Calculations on COOH adsorbed on Ir(211) precovered with 1.8 CH2CHCH2 per nm² (1.09 nm² cell) with optB88-vdW//rev-vdW-DF2 (remark: the same calculation in rev-vdW-DF2 missed its lab check on clean surfaces) yield a formation energy relative to H2O(g), CH4(g) and H2(g) of 0.62 eV and a change in adsorbate binding energy from the clean surface (positive = weakened, negative = strengthened) of 0.06 eV.